Compound, Case, Functional, Remark, Mean reaction energy (from zero up to this coverage) [eV]
initially clean Al(100) after adsorption of 6.3 O atoms per nm², "reaction H2O(g) → O(surface) + H2(g), 1.27 nm² cell", rev-vdW-DF2//r²SCAN+rVV10, "r2SCAN+rVV10 missed its lab check; a rebuilt layer, which a real surface needn't reach", -2.29